First-principles data

| Formula | Space group | Method | Result |
|---|---|---|---|
| La2Au3Ge | Pmm2, No. 25 | r2SCAN | states at the Fermi level per eV per atom of its element (La 5d) 0.74; states at the Fermi level per eV per atom of its element (La 4f) 0.10; states at the Fermi level per eV per atom of its element (Au 5d) 0.058; states at the Fermi level per eV per atom of its element (Ge 4s) 0.028; states at the Fermi level per eV per atom of its element (Ge 4p) 0.53 |
| LaPdAl6 | P4/mmm | r2SCAN | states at the Fermi level per eV per atom of its element (La 5d) 0.30; states at the Fermi level per eV per atom of its element (La 4f) 0.13; states at the Fermi level per eV per atom of its element (Pd 4d) 0.050; states at the Fermi level per eV per atom of its element (Al 3p) 0.18 |
| RhPt6Au | P4/mmm, No. 123 | r2SCAN | states at the Fermi level per eV per atom of its element (Rh 4d) 1.21; states at the Fermi level per eV per atom of its element (Pt 5d) 1.02; states at the Fermi level per eV per atom of its element (Au 5d) 0.29 |
| ordered SrIn1.5Ga0.5 | Cm, No. 8 | r2SCAN | states at the Fermi level per eV per atom of its element (Sr 4d) 0.23; states at the Fermi level per eV per atom of its element (In 5s) 0.045; states at the Fermi level per eV per atom of its element (In 5p) 0.19; states at the Fermi level per eV per atom of its element (Ga 4s) 0.067; states at the Fermi level per eV per atom of its element (Ga 4p) 0.20 |
| Ti5TaRh2 | I4/mmm, No. 139 | r2SCAN | states at the Fermi level per eV per atom of its element (Ti 3d) 0.74; states at the Fermi level per eV per atom of its element (Ta 5d) 1.06; states at the Fermi level per eV per atom of its element (Rh 4d) 0.24 |
| IrVO5 | C2/c, No. 15 | r2SCAN | states at the Fermi level per eV per atom of its element (Ir 5d) 0.34; states at the Fermi level per eV per atom of its element (V 3d) 0.031; states at the Fermi level per eV per atom of its element (O 2p) 0.077 |
| ordered TiTe0.5S1.5 | Pm, No. 6 | r2SCAN+rVV10 | states at the Fermi level per eV per atom of its element (Ti 3d) 0.53; states at the Fermi level per eV per atom of its element (Te 5s) 0.006; states at the Fermi level per eV per atom of its element (Te 5p) 0.086; states at the Fermi level per eV per atom of its element (S 3p) 0.071 |
| NbFePt4 | C2/m | r2SCAN | states at the Fermi level per eV per atom of its element (Nb 4d) 0.73; states at the Fermi level per eV per atom of its element (Fe 3d) 0.75; states at the Fermi level per eV per atom of its element (Pt 5d) 0.31 |
| Sc2IrGe | P21/m, No. 11 | r2SCAN | states at the Fermi level per eV per atom of its element (Sc 3d) 0.45; states at the Fermi level per eV per atom of its element (Ir 5d) 0.29; states at the Fermi level per eV per atom of its element (Ge 4s) 0.027; states at the Fermi level per eV per atom of its element (Ge 4p) 0.48 |
| Ti4C3Sb | P63/mmc, No. 194 | r2SCAN | states at the Fermi level per eV per atom of its element (Ti 3d) 0.41; states at the Fermi level per eV per atom of its element (C 2p) 0.056; states at the Fermi level per eV per atom of its element (Sb 5s) 0.022; states at the Fermi level per eV per atom of its element (Sb 5p) 0.27 |
| Ca3Pd8In | R3m | r2SCAN | states at the Fermi level per eV per atom of its element (Ca 3d) 0.11; states at the Fermi level per eV per atom of its element (Pd 4d) 0.46; states at the Fermi level per eV per atom of its element (In 5s) 0.047; states at the Fermi level per eV per atom of its element (In 5p) 0.19 |
| MgNiRh2B | P4/mmm, No. 123 | r2SCAN | states at the Fermi level per eV per atom of its element (Ni 3d) 0.70; states at the Fermi level per eV per atom of its element (Rh 4d) 0.56; states at the Fermi level per eV per atom of its element (B 2p) 0.044 |
| La3Cd2As6 | C2/m, No. 12 | r2SCAN | states at the Fermi level per eV per atom of its element (La 5d) 0.062; states at the Fermi level per eV per atom of its element (La 4f) 0.029; states at the Fermi level per eV per atom of its element (Cd 4d) 0.001; states at the Fermi level per eV per atom of its element (As 4s) 0.011; states at the Fermi level per eV per atom of its element (As 4p) 0.12 |
| SrZrPt | P4/nmm | r2SCAN | states at the Fermi level per eV per atom of its element (Sr 4d) 0.66; states at the Fermi level per eV per atom of its element (Zr 4d) 1.02; states at the Fermi level per eV per atom of its element (Pt 5d) 0.13 |
| HfTiSn | P63/mmc, No. 194 | r2SCAN | states at the Fermi level per eV per atom of its element (Hf 5d) 0.26; states at the Fermi level per eV per atom of its element (Ti 3d) 0.31; states at the Fermi level per eV per atom of its element (Sn 5s) 0.005; states at the Fermi level per eV per atom of its element (Sn 5p) 0.033 |
| WFe2Zn | Fm-3m | r2SCAN | states at the Fermi level per eV per atom of its element (W 5d) 0.18; states at the Fermi level per eV per atom of its element (Fe 3d) 0.38; states at the Fermi level per eV per atom of its element (Zn 3d) 0.010 |
| PtAg3 | C2/m | r2SCAN | states at the Fermi level per eV per atom of its element (Pt 5d) 0.41; states at the Fermi level per eV per atom of its element (Ag 4d) 0.054 |
| ScMg2Sn3 | Cmmm, No. 65 | r2SCAN | states at the Fermi level per eV per atom of its element (Sc 3d) 0.76; states at the Fermi level per eV per atom of its element (Sn 5s) 0.080; states at the Fermi level per eV per atom of its element (Sn 5p) 0.36 |
| AgCuCr4Se8 | F-43m, No. 216 | r2SCAN | states at the Fermi level per eV per atom of its element (Ag 4d) 0.22; states at the Fermi level per eV per atom of its element (Cu 3d) 0.39; states at the Fermi level per eV per atom of its element (Cr 3d) 0.23; states at the Fermi level per eV per atom of its element (Se 4p) 0.43 |
| La2YGa | Cmcm | r2SCAN | states at the Fermi level per eV per atom of its element (La 5d) 0.83; states at the Fermi level per eV per atom of its element (La 4f) 0.10; states at the Fermi level per eV per atom of its element (Y 4d) 0.94; states at the Fermi level per eV per atom of its element (Ga 4s) 0.023; states at the Fermi level per eV per atom of its element (Ga 4p) 0.48 |
| Pa4PuO10 | R-3m, No. 166 | r2SCAN | states at the Fermi level per eV per atom of its element (Pa 6d) 0.051; states at the Fermi level per eV per atom of its element (Pa 5f) 1.41; states at the Fermi level per eV per atom of its element (Pu 6d) 0.034; states at the Fermi level per eV per atom of its element (Pu 5f) 0.34; states at the Fermi level per eV per atom of its element (O 2p) 0.017 |
| RhPd3Pt2 | P4/mmm | r2SCAN | states at the Fermi level per eV per atom of its element (Rh 4d) 1.45; states at the Fermi level per eV per atom of its element (Pd 4d) 1.21; states at the Fermi level per eV per atom of its element (Pt 5d) 1.46 |
| Sr2Ag4SnSb3 | P-4m2 | r2SCAN+rVV10 | states at the Fermi level per eV per atom of its element (Sr 4d) 0.21; states at the Fermi level per eV per atom of its element (Ag 4d) 0.086; states at the Fermi level per eV per atom of its element (Sn 5s) 0.10; states at the Fermi level per eV per atom of its element (Sn 5p) 0.44; states at the Fermi level per eV per atom of its element (Sb 5s) 0.023; states at the Fermi level per eV per atom of its element (Sb 5p) 0.50 |
| Hf4AlGe7 | I-4m2, No. 119 | r2SCAN | states at the Fermi level per eV per atom of its element (Hf 5d) 0.33; states at the Fermi level per eV per atom of its element (Al 3p) 0.099; states at the Fermi level per eV per atom of its element (Ge 4s) 0.016; states at the Fermi level per eV per atom of its element (Ge 4p) 0.11 |
| YSc2Rh | Pnma, No. 62 | r2SCAN | states at the Fermi level per eV per atom of its element (Y 4d) 0.96; states at the Fermi level per eV per atom of its element (Sc 3d) 0.96; states at the Fermi level per eV per atom of its element (Rh 4d) 0.21 |
| Ca3Pd7Zn2 | R-3m | r2SCAN | states at the Fermi level per eV per atom of its element (Ca 3d) 0.21; states at the Fermi level per eV per atom of its element (Pd 4d) 0.21; states at the Fermi level per eV per atom of its element (Zn 3d) 0.007 |
| PtCu2Zn3 | P-3m1, No. 164 | r2SCAN | states at the Fermi level per eV per atom of its element (Pt 5d) 0.23; states at the Fermi level per eV per atom of its element (Cu 3d) 0.078; states at the Fermi level per eV per atom of its element (Zn 3d) 0.008 |
| La6AuTe5 | C2/m, No. 12 | r2SCAN+rVV10 | states at the Fermi level per eV per atom of its element (La 5d) 0.72; states at the Fermi level per eV per atom of its element (La 4f) 0.12; states at the Fermi level per eV per atom of its element (Au 5d) 0.055; states at the Fermi level per eV per atom of its element (Te 5s) 0.005; states at the Fermi level per eV per atom of its element (Te 5p) 0.077 |
| Sr2As3 | Pnna, No. 52 | r2SCAN+rVV10 | states at the Fermi level per eV per atom of its element (Sr 4d) 0.12; states at the Fermi level per eV per atom of its element (As 4s) 0.029; states at the Fermi level per eV per atom of its element (As 4p) 0.28 |
| Pt2InSe3 | P-3m1, No. 164 | r2SCAN | states at the Fermi level per eV per atom of its element (Pt 5d) 0.20; states at the Fermi level per eV per atom of its element (In 5s) 0.11; states at the Fermi level per eV per atom of its element (In 5p) 0.27; states at the Fermi level per eV per atom of its element (Se 4p) 0.16 |
| Ta2Fe5GaB2 | P4/mbm, No. 127 | r2SCAN | states at the Fermi level per eV per atom of its element (Ta 5d) 0.28; states at the Fermi level per eV per atom of its element (Fe 3d) 0.69; states at the Fermi level per eV per atom of its element (Ga 4s) 0.007; states at the Fermi level per eV per atom of its element (Ga 4p) 0.064; states at the Fermi level per eV per atom of its element (B 2p) 0.073 |
| Sr3In2Al2 | Immm | r2SCAN | states at the Fermi level per eV per atom of its element (Sr 4d) 0.50; states at the Fermi level per eV per atom of its element (In 5s) 0.010; states at the Fermi level per eV per atom of its element (In 5p) 0.71; states at the Fermi level per eV per atom of its element (Al 3p) 0.60 |